Computed values

Within r²SCAN+rVV10//rev-vdW-DF2, the reaction Al(acac)(CH3)* → Al(acac)* + CH3* on Al/Ru-terminated RuAl(110) (acac: acetylacetonate) (remark: this method puts whole depositions too far uphill; the slab's lower magnetic state isn't used) is found to have a reaction energy with each species adsorbed separately of 0.49 eV. Within rev-vdW-DF2, the reaction CH2CH(CH)O* → CHCH(CH)O* + H* on Ir(100) (remark: not checked against measurements) is found to have a reaction energy with each species adsorbed separately of -0.05 eV. Within r²SCAN+rVV10//rev-vdW-DF2, the reaction Al(CH3CH(CH2)CH3)* + H* → Al* + CH3CH(CH3)CH3* on Al/Cu-terminated η2-CuAl(001) (axes b < c < a) (remark: this method puts whole depositions too far uphill) is found to have a reaction energy with each species adsorbed separately of -0.26 eV. the loss of one H atom from adsorbed CH3CH2OH to the Mo(110) surface, leaving CH3CH2O* and H*, at a CH2CHCH2 precoverage of 2.7 per nm² (surface cell area 1.12 nm²) was studied in rev-vdW-DF2 (remark: not checked against measurements), where its reaction energy with each species adsorbed separately equals -1.60 eV. Within optB88-vdW//rev-vdW-DF2, the surface reaction CH3C(O)CHC(CH2)O(ads) + O(ads) → CH2C(O)CHC(CH2)O(ads) + OH(ads) on Rh(100) (remark: not checked against measurements) is found to have a reaction energy with each species adsorbed separately of -0.46 eV. the reaction Me-amd* → CH3CNCH3* + CH3N* on Al-terminated Ni2Al3(10-11) (Me-amd: N,N'-dimethylacetamidinate) was studied in optB88-vdW//rev-vdW-DF2 (remark: not checked against measurements), where its reaction energy with each species adsorbed separately equals -0.63 eV. Within RPBE//rev-vdW-DF2, the reaction AlH(CH3)2* → AlH(CH3)* + CH3* on Al-terminated θ-CuAl2(001) precovered with 2.2 hfac per nm² (1.83 nm² cell, hfac: hexafluoroacetylacetonate) (remark: this method puts whole depositions too far uphill; the layer rearranges into a lower form than its reference; the surface itself rearranges; the search may have missed a lower arrangement of the layer) is found to have a reaction energy with each species adsorbed separately of -0.48 eV. Within RPBE//rev-vdW-DF2, the reaction Zr(cyclo[C(CH2)CHCHCHCH])* → Zr* + cyclo[C(CH2)CHCHCHCH]* on Al-terminated D023-ZrAl3(110) (remark: this method puts whole depositions too far uphill) is found to have a reaction energy with each species adsorbed separately of 2.01 eV. The reaction TiCl4 → TiCl3* + Cl* (dissociative adsorption) on O-precovered Ru(0001) (0.25 ML, hcp hollows, 2×2 overlayer) (1.01 nm² surface cell) was studied in RPBE//r²SCAN+rVV10 (remark: not checked against measurements; the product has a lower form), where its reaction energy ΔE, separated reactants → product equals -0.13 eV and its reaction energy at the most stable site found, from separated reactants to product equals -0.47 eV. Within RPBE//rev-vdW-DF2, CH2CC(ads) → CHCC(ads) + H(ads) on HfN(100) with mixed Hf/N termination (remark: not checked against measurements) is found to have a reaction energy with each species adsorbed separately of 0.44 eV. The etch step (*Ge)GeF3 → *GeF + GeF2(g) (GeF2 leaving; once the site has reacted with 2 HF) on (2×1)-reconstructed Ge(100) surface with each dimer atom capped by a single H (1.28 nm² surface cell) was studied in RPBE//r²SCAN+rVV10 (remark: r2SCAN+rVV10 missed its lab check on desorption; may include the relief of strain in an etched pit), where its ΔE_rxn (to separated products) equals 0.17 eV. Within r²SCAN+rVV10//rev-vdW-DF2, the reaction AlHI* → AlI* + H* on Al-terminated NiAl(100) (remark: this method puts whole depositions too far uphill) is found to have a reaction energy with each species adsorbed separately of -0.28 eV. cyclo[CH(SiCl3)CHCHCHCH](ads) → cyclo[CH(SiCl2)CHCHCHCH](ads) + Cl(ads) on Si-terminated HfSi(210) (axis convention b < c < a) was studied in r²SCAN+rVV10//rev-vdW-DF2 (remark: not checked against measurements), where its reaction energy with each species adsorbed separately equals -1.99 eV.